Sc2CrMnCSi2 (space group No. 8) (Cm-ordered, unlike-pair fraction 100%) was studied in AM05, where its DOS near E_F (about ±0.4 eV) equals 0.647 states/eV per atom, its spin polarization P close to the Fermi level equals 2.53 % and its largest atomic spin magnetic moment equals 0.920 Bohr magnetons. InGa2Sb3N6 (space group No. 38) was studied in r2SCAN, where its DOS near E_F (about ±0.4 eV) equals 0.150 states/eV per atom. Within r2SCAN, In4Al3As4Bi3 (space group No. 160) is found to have a DOS near E_F (about ±0.4 eV) of 0.081 states/eV per atom. ordered Ti1.5Zr0.5BiP (space group No. 187) (at 2.5 GPa) was studied in HSE12s+SOC, where its DOS near E_F (about ±0.4 eV) equals 0.346 states/eV per atom.